Within r2SCAN+rVV10, TlCuZrTe2S [Cmcm] is found to have a states at the Fermi level of 0.015 per eV per atom. LaZrGa$_{3}$ [Cmcm] was studied in DFT (r2SCAN), where its states at the Fermi level equals 0.47 per eV per atom. Sc$_{3}$SnN [Cmmm] was studied in DFT (r2SCAN), where its states at the Fermi level equals 0.48 per eV per atom. Within DFT (r2SCAN), MgHfZnSn [Pmmm] is found to have a states at the Fermi level of 0.35 per eV per atom. InPu2F8 [Cm] was studied in r2SCAN+U, where its states at the Fermi level equals 0.77 per eV per atom. Sr$_{2}$Au$_{3}$ [Cmcm] was studied in DFT (r2SCAN), where its states at the Fermi level equals 0.37 per eV per atom. HfTi$_{2}$IrAu$_{2}$Al$_{3}$ [Amm2] was studied in DFT (r2SCAN), where its states at the Fermi level equals 0.53 per eV per atom. Within r2SCAN+rVV10, Eu2CdP2 [Cmc21] is found to have a states at the Fermi level of 0.12 per eV per atom.